Computed values

## ScZr$_2$ (space group No. 15)
r²SCAN results
lightness in the CIE L*a*b* color space: 82
a*: 1
yellowness (b*): 0.00
CIELAB chroma C*: 1

## Mg$_5$NiAu$_4$ (space group No. 123)
r²SCAN results
lightness in the CIE L*a*b* color space: 92
a*: 0.00
yellowness (b*): 0.00
CIELAB chroma C*: 1

## Mg$_3$IrPt$_2$ (space group No. 65)
r²SCAN results
lightness in the CIE L*a*b* color space: 85
a*: 0.00
yellowness (b*): 6
CIELAB chroma C*: 6

## Rh$_2$AuIn (space group No. 225)
r²SCAN results
lightness in the CIE L*a*b* color space: 80
a*: 1
yellowness (b*): 4
CIELAB chroma C*: 4

## Y$_4$Pd$_3$Ga$_{16}$ (space group No. 123)
r²SCAN results
lightness in the CIE L*a*b* color space: 83
a*: 1
yellowness (b*): 0.00
CIELAB chroma C*: 1

## Hf$_3$NiIr$_2$Zn$_2$Al (space group No. 38)
r²SCAN results
lightness in the CIE L*a*b* color space: 76
a*: -1
yellowness (b*): -1
CIELAB chroma C*: 1

## Ca$_2$Pd$_3$Ge$_2$ (space group No. 51)
r²SCAN results
lightness in the CIE L*a*b* color space: 80
a*: 2
yellowness (b*): 11
CIELAB chroma C*: 12

## ScCoRuSi (space group No. 216)
r²SCAN results
lightness in the CIE L*a*b* color space: 72
a*: 10
yellowness (b*): 0.00
CIELAB chroma C*: 10

## TiW3B4 (space group Pmm2)
r²SCAN results
lightness in the CIE L*a*b* color space: 77
a*: 0.00
yellowness (b*): 1
CIELAB chroma C*: 1

## La$_2$IrAuGa (space group No. 11)
r²SCAN results
lightness in the CIE L*a*b* color space: 76
a*: 0.00
yellowness (b*): 4
CIELAB chroma C*: 4

## Ca$_3$Mg$_2$Ag$_3$ (space group No. 193)
r²SCAN results
lightness in the CIE L*a*b* color space: 89
a*: 0.00
yellowness (b*): 6
CIELAB chroma C*: 6

## Y$_3$Ag$_2$Al$_7$ (space group No. 166)
r²SCAN results
lightness in the CIE L*a*b* color space: 81
a*: 0.00
yellowness (b*): 0.00
CIELAB chroma C*: 0.00

## FePd$_4$Ag (space group No. 47)
r²SCAN results
lightness in the CIE L*a*b* color space: 85
a*: 1
yellowness (b*): 4
CIELAB chroma C*: 4

## CaZnAl (space group Pnma)
r²SCAN results
lightness in the CIE L*a*b* color space: 84
a*: -2
yellowness (b*): 4
CIELAB chroma C*: 4

## AgCuPSe$_4$ (space group No. 82)
r2SCAN+rVV10 results
lightness in the CIE L*a*b* color space: 57
a*: -7
yellowness (b*): 5
CIELAB chroma C*: 9

## Rb$_2$K$_3$BaBr$_6$ (space group No. 12)
r2SCAN+rVV10 results
lightness in the CIE L*a*b* color space: 22
a*: 4
yellowness (b*): -3
CIELAB chroma C*: 5

## BaMg$_2$PdZn (space group No. 123)
r²SCAN results
lightness in the CIE L*a*b* color space: 73
a*: 0.00
yellowness (b*): -7
CIELAB chroma C*: 7

## C14 TmMg$_2$
r²SCAN results
lightness in the CIE L*a*b* color space: 76
a*: 4
yellowness (b*): -9
CIELAB chroma C*: 10

## AgZr4S8 (space group F-43m)
r²SCAN results
lightness in the CIE L*a*b* color space: 64
a*: -8
yellowness (b*): -5
CIELAB chroma C*: 9

## Sr$_2$ZnSn$_3$ (space group No. 194)
r²SCAN results
lightness in the CIE L*a*b* color space: 79
a*: 1
yellowness (b*): 0.00
CIELAB chroma C*: 1

## FeSi-type PdAl
r²SCAN results
lightness in the CIE L*a*b* color space: 75
a*: 11
yellowness (b*): 4
CIELAB chroma C*: 12

## Pd$_5$Pt$_6$Cu (space group No. 71)
r²SCAN results
lightness in the CIE L*a*b* color space: 89
a*: 0.00
yellowness (b*): 4
CIELAB chroma C*: 4

## CaRh$_6$Si$_4$ (space group No. 187)
r²SCAN results
lightness in the CIE L*a*b* color space: 78
a*: -2
yellowness (b*): 4
CIELAB chroma C*: 4

## Pt$_6$InAs (space group No. 123)
r²SCAN results
lightness in the CIE L*a*b* color space: 81
a*: 1
yellowness (b*): -2
CIELAB chroma C*: 2

## Sc$_6$GeS$_5$ (space group No. 12)
r²SCAN results
lightness in the CIE L*a*b* color space: 60
a*: -9
yellowness (b*): -7
CIELAB chroma C*: 11

## FeCu$_3$ (space group No. 166)
r²SCAN results
lightness in the CIE L*a*b* color space: 81
a*: 2
yellowness (b*): 3
CIELAB chroma C*: 4

## TiIrSn (space group No. 62)
r²SCAN results
lightness in the CIE L*a*b* color space: 78
a*: -1
yellowness (b*): 2
CIELAB chroma C*: 2

## NiPdPt$_4$ (space group No. 123)
r²SCAN results
lightness in the CIE L*a*b* color space: 88
a*: 1
yellowness (b*): 4
CIELAB chroma C*: 4

## Ca$_2$Au$_5$Ga$_4$ (space group No. 69)
r²SCAN results
lightness in the CIE L*a*b* color space: 83
a*: 0.00
yellowness (b*): 10
CIELAB chroma C*: 10

## Ti2MoCo (space group P4/mmm)
r²SCAN results
lightness in the CIE L*a*b* color space: 81
a*: -2
yellowness (b*): 0.00
CIELAB chroma C*: 2

## Co2Si3P (space group P-4m2)
r²SCAN results
lightness in the CIE L*a*b* color space: 65
a*: -1
yellowness (b*): -4
CIELAB chroma C*: 4

## Hf$_2$V$_3$W (space group No. 166)
r²SCAN results
lightness in the CIE L*a*b* color space: 83
a*: -3
yellowness (b*): 0.00
CIELAB chroma C*: 3